Calculated properties

## Ta (#229), Cu solute
PBEsol on r2SCAN geometries results
remark: the same calculation in r2SCAN missed its lab check on differences between solutes
activation energy for vacancy-mediated diffusion at equilibrium, referenced to the most stable site: 3.92 eV

## gas-phase reaction GeMe3(NHiPr) → GeHMe3 + HN=CMe2
r2SCAN-D4//PBE0-D3(BJ) results
remark: not checked against measurements
molar enthalpy of reaction, Δ_rH_m, at 298 K: 84.6 kJ mol⁻¹